DFT results

Nb8Ni2SiSb (P422, No. 89)
functional: PBE
density of states within about 0.4 eV of the Fermi level: 0.877 states/eV per atom

Ti2NbN3 (Cmcm, No. 63)
functional: LDA
density of states within about 0.4 eV of the Fermi level: 0.405 states/eV per atom

Si7C9 (Pmm2, No. 25)
functional: r2SCAN
density of states within about 0.4 eV of the Fermi level: 0.052 states/eV per atom

Ti2Nb3VN6 (Cm, No. 8), (001) plane strained biaxially by -3%, remaining dimensions unchanged
functional: PBE
density of states within about 0.4 eV of the Fermi level: 0.438 states/eV per atom
energy relative to the unstrained cell: 43.46 meV/atom
mean in-plane stress, positive in tension: -24.83 GPa

Hf3Mo3C2N4 (P3m1, No. 156)
functional: r2SCAN
density of states within about 0.4 eV of the Fermi level: 0.385 states/eV per atom

Zr3Al3C5 (P63/mmc, No. 194)
functional: PBEsol
density of states within about 0.4 eV of the Fermi level: 0.093 states/eV per atom

Sr4P3 (I-43d, No. 220)
functional: PBE
remark: doubtful
density of states within about 0.4 eV of the Fermi level: 0.622 states/eV per atom

TaNbVN3 (P-6m2, No. 187), ordered P-6m2 structure with 0% unlike-atom pairs
functional: PBE
density of states within about 0.4 eV of the Fermi level: 0.164 states/eV per atom
energy relative to the P3m1 order: 0.325 meV/atom